Calculated properties

Task: estimate the rev-vdW-DF2 result for the dissociation of adsorbed BO into adsorbed B and O on Si-terminated CoSi2(111) (remark: this method missed its lab check; only an estimate, as no saddle converged).
Answer: activation barrier from the adsorbed reactant 1.87 eV

Q: What does r2SCAN+rVV10 give for the reaction Si* + Htfac(g) → Si(tfac)* + H* (on O) (tfac = trifluoroacetylacetonate) at a top Si atom (originally bonded to 4 O) on amorphous SiO2 with 1.4 free OH per nm² (1.45 nm² cell) (remark: not checked against measurements; one patch of a glass that a learned potential made; the site is in a strained three-membered ring; the surface is metastable, as it has a lower form)?
A: The reaction energy of the ligand's uptake is -1.51 eV.